{"formula": "CaLa2CrO6", "sg": "R-3", "xc": "revPBE", "E_form [eV/atom]": -2.82}